* Zn4S3Se (Cm, #8): HSE06 strong optical absorption onset E_onset at 10 μm⁻¹ 4.293 eV, optical reflectance for 589 nm light 18.34 %, index of refraction n for 589 nm light 2.498, extinction coefficient κ (λ = 589 nm) 0.000, index of refraction n for 193 nm light 3.247, extinction coefficient κ (λ = 193 nm) 1.127